Computed values

Q: What does HSE06 hybrid DFT give for Cs2GeCl5Br (space group I4mm) (remark: doubtful)?
A: The theoretical widest gap near the Fermi level is 3.082 eV.

Task: estimate the r2SCAN0 result for tin incorporated on the niobium sublattice in La3NbO7 (space group C2221) (1 in 4) (remark: doubtful).
Answer: theoretical widest gap near the Fermi level 3.131 eV
When undoped La3NbO7 (phase not stated) is measured, the band gap is 3.9 eV (powder).

Task: estimate the HSE06 hybrid DFT result for a neutral missing hafnium atom (site 2 of 2) in Pb3Hf2SnO9 (space group P3m1) (30-atom cell) (remark: doubtful: the moment doesn't fit the electron count, so bands are partly filled on this k-mesh).
Answer: theoretical widest gap near the Fermi level 1.886 eV, theoretical gap between filled and empty levels 0.000 eV, net spin moment of the cell 2.5 μB and largest spin moment on one atom 0.748 μB

Task: estimate the HSE06 hybrid DFT result for a neutral missing aluminum atom in Pb2AlTaO6 (space group R-3) (40-atom cell).
Answer: theoretical widest gap near the Fermi level 3.437 eV and theoretical gap between filled and empty levels 0.000 eV